ordered Sr0.5Ca1.5IrAgN in #69 was studied in HSE06, where its volume per atom equals 20.3 Å³ per atom.
Within HSE06, Tl2PbBr4 in C2/m is found to have a volume per atom of 38.2 Å³ per atom.